At the rev-vdW-DF2 level, N(CH3)2 on Al/Co-terminated CoAl(110) with 14.3 preadsorbed Al atoms/nm² (surface cell area 0.91 nm²) (remark: this method missed its lab check on clean surfaces) shows a formation energy (against CH4(g), NH3(g) and H2(g)) of 0.41 eV and a change in adsorption energy from the clean surface (positive if weaker) of -0.79 eV.